First-principles data

## MnRhGe [P-62m], -2% uniaxial strain along [1-100]
DFT-PBEsol results
mean density of states in a window of roughly ±0.2 eV centred on EF: 0.518 states/eV per atom
spin polarization near EF: -36.04 %
maximum spin magnetic moment on a single atom: 3.469 μ_B
E(ε) − E(0): 2.605 meV atom⁻¹
tension-positive uniaxial stress: -2.719 GPa

## ordered ZnS0.25Se0.25Te0.5 [P3m1]
Stillinger-Weber (force field) results
polycrystalline shear modulus in the Voigt-Reuss-Hill approximation: 34.13 GPa
Hill-averaged Young's modulus: 90.40 GPa
elastic stiffness constant C11: 153.0 GPa
elastic stiffness constant C12: 75.23 GPa
elastic stiffness constant C13: 53.08 GPa
elastic stiffness constant C33: 117.1 GPa